Calculated properties

| formula | symmetry | case | theory | unrelaxed formation energy E_f [eV] | net magnetic moment change Δμ [μB] |
|---|---|---|---|---|---|
| SrP3 | C2/m, No. 12 | neutral vacancy on the P sublattice, P-rich chemical potentials, position 8j, (x, y, z) = (0.14, 0.25, 0.82) | r²SCAN | 1.72 | 0.0 |